{"compound": "Co8NiPt2", "space_group": "Cm", "method": "PBEsol", "calculated band gap E_g [eV]": 0.00}
{"compound": "TaNbWMo", "space_group": "P4mm", "system": "(110)-oriented surface, film thickness 6.8 Å", "method": "HSE06", "calculated band gap E_g [eV]": 0.00}
{"compound": "Cd4ZnS5", "space_group": "I-4", "method": "HSE06", "calculated band gap E_g [eV]": 2.28}
{"compound": "CsLuTe2", "space_group": "R-3m", "method": "LDA", "calculated band gap E_g [eV]": 1.20}
{"compound": "NiAuSn4", "space_group": "P4/mmm", "system": "(101)-oriented surface, film thickness 11.2 Å", "method": "r2SCAN", "calculated band gap E_g [eV]": 0.00}
{"compound": "Hf2TaSi2", "space_group": "P4/mbm", "system": "(100)-oriented surface, film thickness 13.6 Å", "method": "PBEsol", "calculated band gap E_g [eV]": 0.00}
{"compound": "Ca2PdAu", "system": "(110)-cut slab, slab thickness of about 10 Å", "method": "HSE06", "calculated band gap E_g [eV]": 0.00}
{"compound": "Ag2Cu3", "space_group": "R-3m", "system": "(0001)-oriented surface, film thickness 10.7 Å", "method": "HSE06", "calculated band gap E_g [eV]": 0.00}
{"compound": "MgHgS2", "system": "(010)-cut slab, thickness t ≈ 9 Å (ordered-cell indices), Pb substitution at the outermost Hg sites", "method": "HSE06", "calculated band gap E_g [eV]": 2.30}
{"compound": "Sn2GeSiO8", "space_group": "P2/m", "method": "PBEsol", "calculated band gap E_g [eV]": 1.46}
{"compound": "Sr2AlBiO6", "space_group": "I4/m", "system": "(100)-oriented surface, film thickness 11.1 Å", "method": "HISS", "calculated band gap E_g [eV]": 2.31}
{"compound": "double perovskite Ca2AlTaO6", "method": "PBEsol", "calculated band gap E_g [eV]": 4.30}
{"compound": "Sr4Ag", "space_group": "I4/m", "system": "(001) surface, 6.0 Å film", "method": "r2SCAN+D3(BJ)", "calculated band gap E_g [eV]": 0.00}
{"compound": "Na5AgAs2", "space_group": "C2/m", "method": "LDA (VWN)", "calculated band gap E_g [eV]": 0.20}
{"compound": "Y2SSeH2", "space_group": "P-3m1", "system": "(11-20)-oriented surface, film thickness 7.5 Å", "method": "PBEsol", "calculated band gap E_g [eV]": 1.85}
{"compound": "YNi4GaAl2", "space_group": "R-3m", "system": "(11-20)-oriented surface, film thickness 6.0 Å", "method": "PBEsol", "calculated band gap E_g [eV]": 0.00}